r²SCAN+rVV10 predicts that triclinic ScPSe₃S in P-1 has a 3d-projected electron count per Sc site in the occupied bands of 1.6, a band center ε_3d − E_VBM of occupied Sc states of -2.12 eV, a 3p-projected electron count per P site in the occupied bands of 2.9, a 4p-projected electron count per Se site in the occupied bands of 4.5, a band center ε_4p − E_VBM of occupied Se states of -2.13 eV and a 3p-projected electron count per S site in the occupied bands of 4.6.

r²SCAN+rVV10 shifted to the HSE06 gap predicts that orthorhombic IO₂F in P2₁2₁2₁ has a n (E ∥ a, λ = 589 nm) of 2.07, a refractive index at 589 nm for light polarized along b of 2.21 and an index of refraction along c at a wavelength of 589 nm of 2.13.

DFT-r2SCAN predicts that tetragonal Ta₄Cr₃Mn in P4/mmm has a Fermi-level DOS projected onto Ta 5d orbitals (per eV per Ta atom) of 0.34, a Fermi-level DOS projected onto Cr 3d orbitals (per eV per Cr atom) of 0.86 and a Fermi-level DOS projected onto Mn 3d orbitals (per eV per Mn atom) of 0.45.

r²SCAN+U+rVV10 predicts that C2H10F4MoN2O2 in P-1 has an average net Bader charge per N atom of -1.16 e, an average net Bader charge per H atom of 0.35 e, an average net Bader charge per Mo atom of 2.96 e, an average net Bader charge per C atom of 0.30 e, an average net Bader charge per O atom of -0.89 e and an average net Bader charge per F atom of -0.73 e.